{"compound": "Ni8IrAl8Si2", "space_group": "R-3m", "method": "DFT-r2SCAN", "enthalpy of formation [eV atom⁻¹]": -0.6}
{"compound": "sodium strontium beryllium silicide (Na2Sr4Be5Si5)", "space_group": "R3m", "method": "r2SCAN+rVV10", "enthalpy of formation [eV atom⁻¹]": -0.2}